Simulation summary

Task: estimate the r²SCAN-D4//PBE0-D3(BJ) result for the gas-phase reaction RhCp(CO)(NCMe) → RhCp(CO) + MeCN (NCMe: acetonitrile) (remark: not checked against measurements; the program warned about an electronic state; a ground state's spin is unsure).
Answer: bond dissociation enthalpy (BDE) at 298 K 144.0 kJ mol⁻¹

Q: What does rev-vdW-DF2 give for decomposition of adsorbed Co(CO)(NO) to adsorbed Co(NO) and adsorbed CO on the Co(0001) surface?
A: The breaking Co-C bond distance at the TS is 2.60 Å, the absolute value of the transition-state imaginary frequency, frozen slab is 39 cm-1, the net atomic Bader charges summed over the adsorbate in the transition state is -0.93 e and the ΔE$_{ZPE}$‡ for the forward reaction is -0.02 eV.

Task: estimate the DD-r²SCAN result for the Ta$_\text{Zr}$ defect in monoclinic O$_{2}$Zr (lowest formation energy configuration for each q) (remark: not checked against measurements).
Answer: charge-state +1 relaxation volume, Fermi level pinned to the valence band edge -5.1 Å3, relaxation volume (charge state +1, electron reservoir at the CBM) -4.8 Å3, strain derivative of the defect formation energy, dE_f/dε, for biaxial tension in the (001) plane, q = +1, E$_{F}$ at the VBM 111 meV/% and linear coefficient of E$_{f}$(ε) for uniaxial stress in the [100] direction, ε > 0 in tension, charge state +1, ε$_{F}$ at the VBM 65 meV/%

Task: estimate the transition-state theory on HSE06-D3(BJ)//r²SCAN+rVV10 result for MoO2Cl2 adsorbed on a full inhibitor layer of CF3C2H4SH (bound by CF3C2H4SH + OH* → C3H4SF3* + H2O; 2.7 per nm²), less one molecule per cell, on a-Al$_{2}$O$_{3}$ (7.2 OH/nm²) (supercell area of 1.11 nm²) (remark: not checked against measurements; one patch of a glass that a learned potential made; the slab has a lower form; with estimated vibrations).
Answer: Arrhenius activation energy E$_{a}$,des for desorption of the intact molecule, T = 400 °C 1.41 eV, common logarithm of k$_{des}$ in s⁻¹ for the molecularly adsorbed species leaving intact at 250 °C 3.7, common logarithm of k$_{des}$ in s⁻¹ for the molecularly adsorbed species leaving intact at 400 °C 6.7 and common logarithm of k$_{des}$ in s⁻¹ for the molecularly adsorbed species leaving intact at 550 °C 8.6

Q: What does r²SCAN+rVV10 give for the reaction MoCl5 → MoCl4* + Cl* at a full inhibitor layer of hexafluoroacetylacetone (enol) (bound by Hhfac → C5HO2F6* + ½ H2; 2.8 per nm²) on clean TiN(100) (supercell area of 1.78 nm²) (remark: an unconfirmed saddle)?
A: The Mo–Cl distance of the forming or breaking bond in the activated complex is 2.75 Å and the Cl–Ti distance of the forming or breaking bond in the activated complex is 3.24 Å.

Q: What does PBE0-D3(BJ)/SMD//B3LYP-D4 give for Si(SiH$_{3}$)$_{3}$-H + H2O (aqueous Si–H cleavage, HF-assisted, Si cluster model) (microsolvated by 3 extra waters, 1 mol/L etchant, associative route) (remark: this method missed its lab check; in ωB97M-V/SMD it lies below a neighboring minimum, so is no barrier from that side)?
A: The free energy of the second transition state (Si–H bond breaking and hydrogen transfer) with respect to the isolated reactants at 25 °C is 119.6 kJ mol⁻¹.

Task: estimate the r²SCAN on r²SCAN+rVV10 geometries result for intact adsorbed BuSH on a-SiO$_{2}$ (4.1 OH/nm²) (adsorbed at a surface density of 0.69 × 10¹⁴ per cm²) (remark: one small patch, and a learned potential made the glass; the surface is metastable, as it has a lower form).
Answer: change in the vacuum energy level from the adsorbate-free to the adsorbate-covered surface -0.16 eV

Q: What does transition-state theory on r²SCAN+rVV10 give for the reaction Ru(tmm)(CO)3 → Ru(tmm)(CO)2* + CO (Ru(tmm)(CO)3 = tricarbonyl(trimethylenemethane)ruthenium) at a full inhibitor layer of butanethiol (bound by BuSH + OH* → C4H9S* + H2O; 2.7 per nm²) on a-TiO$_{2}$ (4.1 OH/nm²) (1.46 nm² surface unit cell, gas-phase pressure of 10 Pa) (remark: not checked against measurements; one patch of a glass that a learned potential made; with estimated vibrations)?
A: The log10 of the net rate per site in s⁻¹ at 150 °C, ignoring competing reactions is -16.5, the log10 of the net rate per site in s⁻¹ at 250 °C, ignoring competing reactions is -13.5 and the log10 of the net rate per site in s⁻¹ at 350 °C, ignoring competing reactions is -11.5.

Q: What does GGA-PBEsol give for MnP-type RhSi (at the r2SCAN equilibrium geometry, lattice constants ordered b < a < c)?
A: The v$_{F}$ (Fermi-surface average) is 3.45 ×10⁵ m/s.

Q: What does harmonic transition-state theory on rev-vdW-DF2 give for the elementary step N$_{2}$* → 2 N* on Al$_{3}$Sc(111) with mixed Al/Sc termination (remark: this method missed its lab check on barriers)?
A: The log10(k$_{1}$/s⁻¹), forward step, T = 200 °C is 10.3, the log10(k$_{1}$/s⁻¹), forward step, T = 300 °C is 10.8, the log10(k$_{1}$/s⁻¹), forward step, T = 400 °C is 11.2, the log10 of the reverse rate constant in s⁻¹ at 300 °C, per site at unit coverages is -2.5 and the base-10 logarithm of the reactive sticking coefficient at 300 °C is 0.0.

Q: What does LDA give for Ge-substituted Pbca ZrO$_{2}$ (antipolar orthorhombic), Ge/(all cations) = 9.38% (zero stress, one Zr$_{29}$Ge$_{3}$O$_{64}$ special quasirandom structure (SQS)) (remark: not checked against measurements; the polar phase is strongly distorted)?
A: The E − E_Pca2_1 is 33.2 meV per formula unit.

Q: What does scalar-relativistic r²SCAN give for the phosphorus–technetium neutral-atom pair in isolation (most stable electronic state found)?
A: The E(HOMO) at a distance of 1.8 Å is -3.87 eV and the E(HOMO) at a distance of 2 Å is -4.14 eV.